Within PET-MAD-S 1.6 (machine-learned potential), tetragonal ScTa₂Al₄ (space group I4/mmm) is found to have a lowest optical phonon at the zone centre (negative if imaginary) of 120.7 cm⁻¹. Within PET-OMAD-S (machine-learned potential), tetragonal GeSb₂S₄ (space group I4̄m2) is found to have a lowest optical phonon at the zone centre (negative if imaginary) of -146.1 cm⁻¹. Ag2Cu3CoSn2 (space group Pm) was studied in PET-OMat-S (machine-learned potential), where its lowest optical phonon at the zone centre (negative if imaginary) equals 68.41 cm⁻¹. BeFe2Si (space group P4/mmm) was studied in PET-OMat-S (machine-learned potential), where its lowest optical phonon at the zone centre (negative if imaginary) equals 206.2 cm⁻¹. MgZn3Se2Te2 (space group P3m1) was studied in PET-OMat-S (machine-learned potential), where its lowest optical phonon at the zone centre (negative if imaginary) equals 29.09 cm⁻¹. Within r2SCAN, cubic USi₃ (space group Pm3̄m) (+1% isotropic strain within the (001) plane) is found to have a lowest optical phonon at the zone centre (negative if imaginary) of 167.5 cm⁻¹. Within SevenNet-l3i5+D3(BJ) (machine-learned potential), trigonal La₂CI₂ (space group P3̄m1) is found to have a lowest optical phonon at the zone centre (negative if imaginary) of 46.84 cm⁻¹. trigonal Cs₂SeO₃ (space group P321) was studied in PET-OMAD-S (machine-learned potential), where its lowest optical phonon at the zone centre (negative if imaginary) equals -34.06 cm⁻¹. ZrHfSe2Te2 (space group P2/m) was studied in rVV10, where its lowest optical phonon at the zone centre (negative if imaginary) equals 55.25 cm⁻¹. rhombohedral IrCuNi₂Al₄ (space group R3̄m) was studied in PET-OMat-S (machine-learned potential), where its lowest optical phonon at the zone centre (negative if imaginary) equals 78.50 cm⁻¹. tetragonal AuPbTeF (space group P4/nmm) was studied in r2SCAN, where its lowest optical phonon at the zone centre (negative if imaginary) equals -50.75 cm⁻¹. Within PBEsol, tetragonal TaSiP (space group P4/nmm) is found to have a lowest optical phonon at the zone centre (negative if imaginary) of 96.33 cm⁻¹.